Calculated properties

Calculations on Cr₂MgO₄ (Cmc2₁) (uniaxially strained by +1% along [001], zero transverse strain) with PBE yield a magnetic moment of 0.00 μB per atom.
Calculations on Cd₇S₅Se₂ (R3m) (+2% [11̄00] uniaxial strain) with PBEsol yield a volume of 25.9 Å³ per atom.
With SevenNet-0+D3(BJ) (machine-learned potential), we obtain for Mg₂SiO₄ (Fd3̄m) an energy relative to the Pnma structure of 43.57 meV/atom.
With PBEsol, we obtain for PbGeSSe (Pmc2₁) a density of 6.912 g/cm³, a mean distance to the nearest neighbour of 2.532 Å, a lattice constant a of 4.018 Å, a lattice constant b of 4.166 Å, a lattice constant c of 11.22 Å and a mean distance from the Pb site to its 3 nearest neighbours of 2.885 Å.
Calculations on ZnAu₂Fe₉ (Pmmm) with PBE yield a formation energy of 0.15 eV per atom.
Calculations on ordered InP₀.₃₇₅As₀.₆₂₅ (Amm2) (ordered, space group Amm2, 54% unlike pairs) with PBEsol yield a formation energy of -0.19 eV per atom.
With r2SCAN, we obtain for SnAuLi₂ (F4̄3m) ((111)-plane biaxial strain: +2.4%) a density of states within about 0.2 eV of the Fermi level of 0.254 states/eV per atom, a mean Fermi velocity of 10.46 10⁵ m/s, an energy relative to the unstrained cell of 9.100 meV/atom and a mean in-plane stress, positive in tension of 3.476 GPa.
Calculations on a sheet of ZrPtSe3Te (-2% biaxial strain in its plane) with PBEsol (remark: doubtful) yield a work function of 4.49 eV.